First-principles data

At the r2SCAN molecular dynamics level, one impact of a neutral 25 eV Xe atom on adsorbate-free Mo(110) (incident along the normal, aimed at a point 0.1 Å from the highest Mo atom, on a line that passes 0.10 Å from Mo at the top and 1.47 Å from Mo 2.1 Å below the top, slab at 0 K, depths below the host's highest atom, negative above it) (remark: one trajectory, not a mean) shows a distance from the projectile to its nearest atom (at 1.3 fs) of 4.57 Å, a distance from the projectile to its nearest atom (at 11.6 fs) of 3.95 Å, a distance from the projectile to its nearest atom (at 22.3 fs) of 3.30 Å, a distance from the projectile to its nearest atom (at 33 fs) of 2.65 Å, a distance from the projectile to its nearest atom (at 44.2 fs) of 2.03 Å and a distance from the projectile to its nearest atom (at 52.2 fs) of 1.86 Å.

At the r2SCAN molecular dynamics level, one impact of a neutral 25 eV Ar atom on Si(111) fully capped with H on top Si sites, 7.8 nm⁻² of which have been exchanged for Cl (incident along the normal, on a line that passes 1.72 Å from Cl 2.1 Å above the top and 1.72 Å from Si at the top, slab at 0 K, depths below the host's highest atom, negative above it) (remark: one trajectory, not a mean) shows a distance from the projectile to its nearest atom (at 32.9 fs) of 2.26 Å, a distance from the projectile to its nearest atom (at 40.5 fs) of 2.41 Å, a distance from the projectile to its nearest atom (at 79.9 fs) of 2.37 Å, a distance from the projectile to its nearest atom (at 196.3 fs) of 2.50 Å, a distance from the projectile to its nearest atom (at 361.3 fs) of 2.46 Å and a distance from the projectile to its nearest atom (at 529.3 fs) of 2.14 Å.